Computed values

| formula | space group | case | functional | remark | result |
|---|---|---|---|---|---|
| V20BeSi4C7 | Cmm2 | - | r2SCAN | - | calculated band gap 0.00 eV |
| Ta2V3Ge | P63/mmc | (10-10) face | BEEF-vdW, on RPBE's structures | - | BEEF-vdW adsorption energy of CO -3.08 eV |
| Y3AlSe6 | Cmc21 | (131) face | r²SCAN+rVV10 | - | surface energy σ 0.73 J/m2 |
| ScZr2C2N | P-3m1 | spin polarisation off | r2SCAN | - | formation energy from the elements -1.25 eV per atom |
| ScIn(BO3)2 | R-3 | - | r2SCAN | - | mean atomic volume 10.2 Å³/atom |
| AgCuGa2Te2Se2 | C2 | (001) face | r²SCAN+rVV10 | - | surface energy σ 0.59 J/m2 |
| hexagonal WC | P-6m2 | V_C (q = 0) center | r2SCAN | - | vacancy formation energy of the most electronegative element 2.61 eV; change in net spin moment caused by a single vacancy 0.00 μB |
| La2ZnSnO6 | P21/c | - | r2SCAN | - | magnetic moment 0.00 μB/atom |
| BaTeO3 | P21/m | - | r2SCAN | - | separation between the self-trapped electron level and the bottom of the conduction band 1.33 eV; stabilization energy due to electron self-trapping 0.51 eV; self-trapping energy EST of an electron polaron on a metal or metalloid atom 0.51 eV |
| Sr2Rh3P3 | Immm | (001) face | BEEF-vdW, on RPBE's structures | - | BEEF-vdW adsorption energy of CO -1.28 eV |
| La3Ag4Sn4 | Immm | neutral La vacancy, La-rich | r2SCAN | - | energy of formation 3.99 eV |
| Ta5Al3B | P63/mcm | (10-10) face | PET-MAD, on structures that it relaxed and DFT didn't | on (10−10), next to Al and Ta | MLIP energy of adjacent coadsorbed H2O fragments (MLIP-relaxed structures) -2.22 eV |